Computed values

Calculations on a neutral copper antisite on the palladium site (CuPd) (site 2 of 7) in Pd14CuBi in Amm2, no. 38 (supercell size: 32 atoms, reference: pure elements) with optB86b-vdW (remark: doubtful: it includes the strain energy of another functional's geometry) yield an E_form of -0.28 eV.
With r²SCAN, we obtain for a neutral vacancy on the palladium sublattice (VPd) (next to 6 Ba and 1 Rh) in Ba6RhPd2Au in R3, no. 146 (supercell size: 30 atoms, reference: pure elements) an E_form of 0.72 eV.
With GGA-PBEsol, we obtain for a neutral vacancy on the nitrogen sublattice (VN) (next to 1 Ca, 3 Y and 2 Zr) in CaY3Zr2N6 in C2/m, no. 12 (supercell size: 36 atoms, reference: pure elements) an E_form of 3.77 eV.
Calculations on a neutral vacancy on the palladium sublattice (VPd) in RuRh5Pd2 in I4/mmm, no. 139 (supercell size: 32 atoms, reference: pure elements) with HSE06 (remark: doubtful: it includes the strain energy of another functional's geometry) yield an E_form of 1.83 eV.
With mBEEF, we obtain for a neutral vacancy on the platinum sublattice (VPt) in MgPt4Pd4 in I4/mmm, no. 139 (supercell size: 27 atoms, reference: pure elements) (remark: doubtful: it includes the strain energy of another functional's geometry) an E_form of 1.50 eV.
With r²SCAN, we obtain for a neutral strontium antisite on the barium site (SrBa) in BaSr2Ca4 in P3m1, no. 156 (supercell size: 28 atoms, reference: pure elements) an E_form of -0.07 eV.
With r²SCAN, we obtain for a neutral vacancy on the selenium sublattice (VSe) (site 1 of 2) in ordered CdS0.25Se0.75 in C2/m, no. 12 (supercell size: 32 atoms, reference: pure elements) an E_form of 2.31 eV.
With r²SCAN, we obtain for a neutral vacancy on the indium sublattice (VIn) (site 1 of 2) in Pt12PdIn3 in P4/mmm, no. 123 (supercell size: 32 atoms, reference: pure elements) an E_form of 2.85 eV.
Calculations on a neutral Mn-on-Ca antisite in CaMn2NAs in Cmcm (30-atom cell, from the pure elements) with r2SCAN+rVV10 (remark: doubtful: it includes the strain energy of another functional's geometry) yield an E_form of 3.07 eV.
With GGA-PBEsol, we obtain for a neutral tin antisite on the silicon site (SnSi) (site 1 of 3) in Sn3Si3CGe5 in Cm, no. 8 (supercell size: 36 atoms, reference: pure elements) an E_form of 0.42 eV.
Calculations on a neutral magnesium antisite on the zinc site (MgZn) in ordered Mg0.5Zn0.5La2 in P4/mmm, no. 123 (supercell size: 24 atoms, reference: pure elements) with LDA (remark: doubtful: it includes the strain energy of another functional's geometry) yield an E_form of 0.28 eV.
With r2SCAN+rVV10, we obtain for neutral neon at an interstitial site (Ne_i) in K4Ta3BiO12 in Im-3m, no. 229 (supercell size: 40 atoms, reference: pure elements) an E_form of 3.05 eV.
Calculations on a neutral titanium antisite on the chromium site (TiCr) in ZrTi3CrC5 in R3m, no. 160 (supercell size: 40 atoms, reference: pure elements) with GGA-PBEsol yield an E_form of -1.95 eV.
With GGA-PBEsol, we obtain for a neutral vacancy on the cadmium sublattice (VCd) (site 3 of 4) in ordered CdS0.25Te0.75 in R3m, no. 160 (supercell size: 32 atoms, reference: pure elements) an E_form of 2.68 eV.
Calculations on a neutral vacancy on the zirconium sublattice (VZr) (8-fold site) in Zr3PbO8 in I-42m, no. 121 (supercell size: 24 atoms, reference: pure elements) with HSE06 yield an E_form of 17.39 eV.
With PET-OMAD-S (machine-learned potential), we obtain for a neutral H interstitial in In13Bi3 in Amm2 (32-atom cell, Bi-rich) (remark: doubtful: it relaxed to a cell whose proportions differ from the given one's by over 8%) an E_form of 0.70 eV.
With revTPSS, we obtain for a neutral N vacancy (next to 4 Ge) in HfGe4SiN8 in R3m (28-atom cell, from the pure elements) (remark: doubtful: it includes the strain energy of another functional's geometry) an E_form of 2.53 eV.
With GGA-PBEsol, we obtain for a neutral Te vacancy in Pb2CdSeTe2 in P-3m1 (24-atom cell, from the pure elements) an E_form of 1.85 eV.
With HSE06, we obtain for a neutral Bi interstitial in InBiSe2 in R3m (28-atom cell, from the pure elements) (remark: doubtful: it includes the strain energy of another functional's geometry) an E_form of 1.17 eV.
With HSE06, we obtain for a neutral F vacancy (next to 1 Hg and 2 Li) in Li2HgHF6 in C2/m (30-atom cell, from the pure elements) (remark: doubtful: it includes the strain energy of another functional's geometry) an E_form of 0.29 eV.
Calculations on a neutral germanium antisite on the zirconium site (GeZr) (4-fold site) in Zr3GeO8 in I-42m, no. 121 (supercell size: 24 atoms, reference: pure elements) with r²SCAN yield an E_form of 6.24 eV.
With HSE06, we obtain for a neutral copper antisite on the sulfur site (CuS) in FeCu4S4 in I-42m, no. 121 (supercell size: 36 atoms, reference: pure elements) (remark: doubtful: it includes the strain energy of another functional's geometry) an E_form of 2.34 eV.
With HSE06, we obtain for a neutral vacancy on the zinc sublattice (VZn) in Y4ZnGa3 in Pmm2, no. 25 (supercell size: 32 atoms, reference: pure elements) (remark: doubtful: it includes the strain energy of another functional's geometry) an E_form of 1.57 eV.
Calculations on a neutral vacancy on the gold sublattice (VAu) (6-fold site) in YAu5 in F-43m, no. 216 (24-atom simulation cell, Y-rich chemical potentials) with r2SCAN+SOC (remark: doubtful: it includes the strain energy of another functional's geometry) yield an E_form of -0.32 eV.